Q: What does r2SCAN+rVV10 give for the TiN/o-Hf0.5Zr0.5O2/TiN stack in short circuit ((001)-oriented Pca2_1 film, N-terminated (111) electrodes) (8 cation planes thick, ordered alloy, rock-salt TiN strained to fit the film, abrupt single-domain model, polarization counted from cubic fluorite, with 1/2 H added for each outermost cation at its top interface, polarized toward the top interface, at the interface that the polarization points toward) (remark: not checked against measurements; an electrode reconstructed; the film reconstructed here)?
A: The areal density of contacts from the film's Zr to the electrode's N is 5.0 per nm², the shortest length of contacts from the film's Zr to the electrode's N is 2.23 Å, the mean length of contacts from the film's Zr to the electrode's N is 2.41 Å, the areal density of contacts from the film's Zr to the electrode's Ti is 11.4 per nm², the shortest length of contacts from the film's Zr to the electrode's Ti is 3.36 Å and the mean length of contacts from the film's Zr to the electrode's Ti is 3.61 Å.